Computed values

* cubic zinc sulphide, K_i: DD-RSH-CAM distance from the K atom to its nearest neighbour, Zn (charge +1) 2.62 Å, distance from the K atom to its nearest neighbour, S (charge 0) 2.65 Å